DFT results

With LAK on r2SCAN geometries, we obtain for an O atom (bonded to 1 In and 2 Ga; 1.61 Å from the defect) at interstitial H (charge -1; as a hydroxyl; nearest metals Zn at 2.4 Å, Ga at 2.5 Å, Ga at 2.6 Å, In at 2.8 Å and Ga at 2.8 Å) in amorphous indium gallium zinc oxide with an atomic ratio of In:Ga:Zn = 2:1:2 (remark: such values missed their lab check; a learned potential made the glass; the structure isn't a minimum in HSE06; it may ionize in a larger cell; metals trap two of the electrons, and in HSE06 such forms are almost never as stable as charge +1; includes a lasting rearrangement of the glass) a ¹⁷O quadrupole coupling constant (C_Q) of -3.38 MHz.

Calculations on an O atom (neighbours Ga at 1.89 Å (which has 4 O), Ga at 1.91 Å (5 O), Zn at 2.02 Å (4 O); 2.48 Å from the defect) at interstitial H (charge -1; as H on metal; nearest metals Zn at 1.6 Å, Ga at 1.7 Å, Zn at 3.0 Å, Zn at 3.2 Å and Ga at 3.3 Å) in amorphous InGaZnO4 with HSE06 on r2SCAN geometries (remark: such values missed their lab check; a learned potential made the glass; usually not the lowest form at this charge) yield a ¹⁷O quadrupole coupling constant (C_Q) of 5.60 MHz and an electric-field-gradient (EFG) asymmetry η of 0.14.

Calculations on an O atom (bonded to 1 In and 2 Ga; 3.24 Å from the defect) at an O vacancy (charge +2; the missing O was bonded to 2 In and 2 Zn; nearest metals In at 2.0 Å, In at 2.2 Å, Zn at 2.7 Å, Zn at 3.2 Å and Zn at 3.7 Å) in amorphous In-Ga-Zn oxide (In:Ga:Zn = 1:3:2) with r²SCAN (remark: such values missed their lab check; a learned potential made the glass) yield a ¹⁷O quadrupole coupling constant (C_Q) of 4.67 MHz and an electric-field-gradient (EFG) asymmetry η of 0.80.

Calculations on an O atom (bonded to 4 In; 2.65 Å from the defect) at an O vacancy holding two H (charge +2; as one H on metal and a hydroxyl; the missing O was bonded to 3 In and 1 Ga; nearest metals In at 2.2 Å, In at 2.2 Å, In at 2.3 Å, Ga at 2.4 Å and In at 3.1 Å) in amorphous indium gallium zinc oxide with an atomic ratio of In:Ga:Zn = 4:1:1 with HSE06 on r2SCAN geometries (remark: such values missed their lab check; a learned potential made the glass) yield a ¹⁷O quadrupole coupling constant (C_Q) of 3.09 MHz.

With HSE06 on r2SCAN geometries, we obtain for an O atom (bonded to 4 In; 2.20 Å from the defect) at interstitial H (charge -1; as H on metal; nearest metals In at 1.8 Å, In at 2.2 Å, In at 2.5 Å, In at 3.0 Å and In at 3.1 Å) in amorphous InGaO_x (In/Ga = 3/1) (remark: such values missed their lab check; a learned potential made the glass; usually not the lowest form at this charge) a ¹⁷O quadrupole coupling constant (C_Q) of -2.22 MHz.

With r²SCAN, we obtain for an O atom (neighbours Ga at 1.90 Å (which has 4 O), Ga at 2.06 Å (5 O), Ga at 2.09 Å (5 O), In at 2.32 Å (6 O); 2.08 Å from the defect) at an O vacancy holding one H (charge +1; as H on metal; the missing O was bonded to 1 In and 3 Ga; nearest metals Ga at 2.1 Å, Ga at 2.1 Å, In at 2.2 Å, Ga at 2.4 Å and Ga at 3.2 Å) in amorphous InGaO_x (In/Ga = 1/2) (remark: such values missed their lab check; a learned potential made the glass) a ¹⁷O quadrupole coupling constant (C_Q) of 3.27 MHz and an electric-field-gradient (EFG) asymmetry η of 0.29.

Calculations on an O atom (bonded to 1 In and 3 Zn; 3.74 Å from the defect) at an O vacancy (charge 0; the missing O was bonded to 1 In, 2 Ga and 1 Zn; nearest metals Ga at 1.7 Å, Ga at 1.7 Å, Zn at 1.8 Å, In at 2.7 Å and Ga at 3.2 Å) in amorphous indium gallium zinc oxide with an atomic ratio of In:Ga:Zn = 1:3:6 with HSE06 on r2SCAN geometries (remark: such values missed their lab check; a learned potential made the glass) yield a ¹⁷O quadrupole coupling constant (C_Q) of 1.78 MHz.

Calculations on an O atom (bonded to 2 In and 2 Ga; 2.99 Å from the defect) at interstitial H (charge +1; as a hydroxyl; nearest metals In at 2.5 Å, Ga at 2.5 Å, In at 2.6 Å, Ga at 3.0 Å and Ga at 3.0 Å) in amorphous In-Ga-Zn oxide (In:Ga:Zn = 1:2:1) with HSE06 on r2SCAN geometries (remark: such values missed their lab check; a learned potential made the glass; includes a lasting rearrangement of the glass) yield a ¹⁷O quadrupole coupling constant (C_Q) of -2.25 MHz.